Simulation summary

an extra Na atom in hydrogenated amorphous carbon (a-C:H) with 36% H, charge +1, Fermi level at mid-gap, mean over cells' lowest sites | PBEsol on r2SCAN geometries (remark: not checked against measurements; the glass is a bond-switching model) | insertion energy relative to bulk Na 0.14 eV | E_sol vs. isolated Na atom -1.02 eV
excess Ru atom in non-crystalline LaAlO3, q = 0, average of the lowest-energy sites of the cells | HSE06 on r2SCAN geometries (remark: not checked against measurements; a learned potential made the glass) | E_sol vs. isolated Ru atom -2.01 eV
amorphous SiO2 network, one Xe atom, site of lowest insertion energy in one supercell, nearest atom of the unperturbed glass 3.06 Å from its center, tightest contact Xe–O 3.18 Å | PBE0-D3(BJ) on r2SCAN+rVV10 geometries (remark: not checked against measurements; a learned potential made the glass) | incorporation energy E_inc (free-gas reference, negative means bound) -0.19 eV
tetragonal CuAl2 (I4/mcm), Zr replacing Al | RPBE on r2SCAN geometries (remark: not checked against measurements) | heat of solution of zirconium (references: bulk Zr and bulk Al) -0.61 eV
cubic TaC (Fm-3m), V_C–N complex, N coordination: 6 Ta, incl. E_f(V_C) vs. elemental C, N source: NH3, H2 released | r2SCAN+rVV10 on rescaled r2SCAN geometries (remark: not checked against measurements) | E_sol (no ZPE) 0.08 eV | ΔE_sol (with r2SCAN ZPE correction) -0.36 eV
cubic Mo (Im-3m), S at a vacancy trap site, vacancy creation plus S insertion from a S2 gas reservoir, S–Mo coordination number 13 | r²SCAN (remark: not checked against measurements) | E_sol (no ZPE) 0.79 eV | zero-point-corrected energy of solution ΔE_sol 0.80 eV
tetragonal WSi2 (I4/mmm), Cu replacing W, chemical-potential range limited by precipitation of the pure elements or by vacancies forming spontaneously, without other compounds as competing phases | optB86b-vdW on r2SCAN geometries (remark: not checked against measurements; may not be converged with the cell's size) | solution energy of Cu under W-rich conditions, relative to bulk Cu 2.79 eV | solution energy of Cu under Si-rich conditions, relative to bulk Cu 1.87 eV
excess In atom in non-crystalline SiO2, net charge +1, Fermi energy at midgap, cell average over ground-state sites | PBEsol on r2SCAN geometries (remark: not checked against measurements; a learned potential made the glass) | insertion energy relative to bulk In 0.60 eV | E_sol vs. isolated In atom -2.12 eV
amorphous Si-O-C network in which 9% of the atoms are C and none are H (model stoichiometry Si42C10O64), one CO molecule, site of lowest insertion energy in one supercell, nearest atom of the unperturbed glass 3.23 Å from its center, tightest contact C–O 3.12 Å | rev-vdW-DF2 on r2SCAN+rVV10 geometries (remark: not checked against measurements; the glass is a bond-switching model; for the intact gas, which may also react with the glass) | incorporation energy E_inc (free-gas reference, negative means bound) -0.33 eV
MoN (Pnma), Ru on Mo's site | optB86b-vdW on r2SCAN geometries (remark: not checked against measurements; the perfect host can distort, which makes this less sure) | heat of solution of ruthenium (references: bulk Ru and bulk Mo) 1.88 eV
P-doped amorphous SiO2 (PSG) with eight Si atoms for every P atom (simulation cell Si32P4O74), one H2 molecule, site of lowest insertion energy in one supercell, nearest atom of the unperturbed glass 2.94 Å from its center, tightest contact H–O 2.75 Å | PBE0-D3(BJ) on r2SCAN+rVV10 geometries (remark: not checked against measurements; the glass is a bond-switching model) | incorporation energy E_inc (free-gas reference, negative means bound) -0.15 eV
excess Ru atom in non-crystalline HfAl2O5, net charge +4, Fermi energy at midgap, cell average over ground-state sites | r2SCAN+rVV10 on r2SCAN geometries (remark: not checked against measurements; a learned potential made the glass; the glass settled further in some cells) | insertion energy relative to bulk Ru 5.17 eV | E_sol vs. isolated Ru atom -1.50 eV
cubic RuAl (Pm-3m), Mo replacing Ru, chemical-potential range limited by precipitation of the pure elements or by vacancies forming spontaneously, without other compounds as competing phases | PBEsol on r2SCAN geometries (remark: not checked against measurements) | solution energy of Mo under Ru-rich conditions, relative to bulk Mo 1.23 eV | solution energy of Mo under Al-rich conditions, relative to bulk Mo -0.02 eV
amorphous SiO_x network with stoichiometry x = 1.5 (represented by Si44O66), one H2O molecule, site of lowest insertion energy in one supercell, nearest atom of the unperturbed glass 2.79 Å from its center, tightest contact H–O 2.07 Å | rev-vdW-DF2 on r2SCAN+rVV10 geometries (remark: not checked against measurements; the glass is a bond-switching model) | incorporation energy E_inc (free-gas reference, negative means bound) -0.57 eV
orthorhombic IrSi (Pnma), C at an interstitial site, C incorporated from CH4 with loss of H2, at its preferred site coordinated to 3 Ir and 2 Si | PBEsol on rescaled r2SCAN geometries (remark: not checked against measurements) | E_sol (no ZPE) 3.88 eV | ΔE_sol (with r2SCAN ZPE correction) 3.34 eV
tetragonal TiAlN2 (I4_1/amd), Mn replacing Ti, alloy with an ordered atomic arrangement | RPBE on r2SCAN geometries (remark: not checked against measurements) | heat of solution of manganese (references: bulk Mn and bulk Ti) 2.75 eV
orthorhombic RhSi (Pnma), V_Rh–O complex, Rh vacancy creation plus O insertion beside 3 Si, chemical potentials set by O2 gas and pure rhodium | RPBE on rescaled r2SCAN geometries (remark: not checked against measurements) | E_sol (no ZPE) 0.59 eV | ΔE_sol (with r2SCAN ZPE correction) 0.63 eV
amorphous InGaZnO4 network, one H2 molecule, site of lowest insertion energy in one supercell, nearest atom of the unperturbed glass 2.5 Å from its center, tightest contact H–O 2.20 Å | PBE0-D3(BJ) on r2SCAN+rVV10 geometries (remark: not checked against measurements; a learned potential made the glass; for the intact gas, which may also react with the glass) | incorporation energy E_inc (free-gas reference, negative means bound) -0.12 eV
excess Cu atom in non-crystalline TeO2, q = 0, average of the lowest-energy sites of the cells | HSE06 on r2SCAN geometries (remark: not checked against measurements; a learned potential made the glass) | E_sol vs. isolated Cu atom -2.11 eV
one additional Cu atom in an amorphous SiOₓ network with x = 1.5, net charge -1, Fermi energy at midgap, cell average over ground-state sites | HSE06 on r2SCAN geometries (remark: not checked against measurements; the glass is a bond-switching model; the glass settled further in some cells) | E_sol vs. isolated Cu atom -0.11 eV
excess Sr atom in non-crystalline Al2O3, q = 0, average of the lowest-energy sites of the cells | HSE06 on r2SCAN geometries (remark: not checked against measurements; a learned potential made the glass; charge or spin leaves the guest in some cells; the glass settled further in some cells) | E_sol vs. isolated Sr atom -0.98 eV
excess Mo atom in non-crystalline Ta2O5, net charge +6, Fermi energy at midgap, cell average over ground-state sites | DD-PBE0 on r2SCAN geometries (remark: not checked against measurements; a learned potential made the glass) | E_sol vs. isolated Mo atom -7.80 eV
hexagonal HfB2 (P6/mmm), Cu replacing B | r²SCAN (remark: not checked against measurements; may not be converged with the cell's size) | heat of solution of copper (references: bulk Cu and bulk B) 2.40 eV
Ti5Si3 (P63/mcm), Ni on Si's site, rich limits set by the pure elements or spontaneous vacancies, ignoring other compounds | optB86b-vdW on r2SCAN geometries (remark: not checked against measurements; a lower electronic state may exist) | solution energy of Ni under Ti-rich conditions, relative to bulk Ni -0.45 eV | solution energy of Ni under Si-rich conditions, relative to bulk Ni 1.62 eV